Simulation summary

Al(C<sub>2</sub>H<sub>5</sub>)(acetylacetonate) adsorbed on Al-terminated Ni<sub>2</sub>Al<sub>3</sub>(10-11), acac: acetylacetonate by rev-vdW-DF2 => shortest bond from adsorbate Al to surface Al 2.74 Å, shortest bond from adsorbate C to surface Al 2.14 Å, shortest bond from adsorbate O to surface Al 1.87 Å, Al-C bond length within the adsorbate 1.97 Å, longest C-C bond length within the adsorbate 1.54 Å, longest Al-O bond length within the adsorbate 1.92 Å
Al(Me-amd)Cl2 adsorbed on Al-terminated NiAl(100), Me-amd: N,N'-dimethylacetamidinate by rev-vdW-DF2 => shortest bond from adsorbate Al to surface Al 2.54 Å, shortest bond from adsorbate N to surface Al 2.00 Å, shortest bond from adsorbate C to surface Al 2.13 Å, shortest bond from adsorbate Cl to surface Al 2.34 Å, Al-N bond length within the adsorbate 2.01 Å, longest C-N bond length within the adsorbate 1.55 Å
AlCl3 adsorbed on Al-terminated γ-TiAl(110) precovered with 8.8 Cl per nm², 1.37 nm² cell by rev-vdW-DF2 (remark: the surface itself rearranges; the layer rearranges into a higher form than its reference, and a lower one may exist; an adsorbed state may be short-lived; the layer has a lower arrangement that the search missed; the search may have missed a lower arrangement of the layer; may include a further rebuilding of the surface; the layer is metastable) => shortest bond from adsorbate Al to surface Al 2.68 Å, shortest bond from adsorbate Al to surface Ti 2.73 Å, shortest bond from adsorbate Cl to surface Al 2.38 Å, longest Al-Cl bond length within the adsorbate 2.32 Å
Al(CH<sub>3</sub>)<sub>3</sub> adsorbed on Al-terminated Al<sub>3</sub>Ti(110) with 17.1 × 10¹⁴ atoms/cm² of predeposited Al, slab cell with a surface area of 1.4 nm² by rev-vdW-DF2 => shortest bond from adsorbate Al to surface Al 2.71 Å, shortest bond from adsorbate C to surface Al 2.17 Å, longest Al-C bond length within the adsorbate 2.20 Å
AlH(CH<sub>3</sub>)<sub>2</sub> on Al-terminated RuAl(100) pre-covered with 2.5 EtCp nm⁻², slab cell with a surface area of 1.61 nm² by rev-vdW-DF2 (remark: the layer rearranges into a higher form than its reference, and a lower one may exist; the search may have missed a lower arrangement of the layer) => shortest bond from adsorbate Al to surface Al 2.60 Å, shortest bond from adsorbate Al to surface Ru 2.63 Å, shortest bond from adsorbate C to surface Al 2.36 Å, shortest bond from adsorbate H to surface Al 1.74 Å, longest Al-C bond length within the adsorbate 2.11 Å, Al-H bond length within the adsorbate 1.75 Å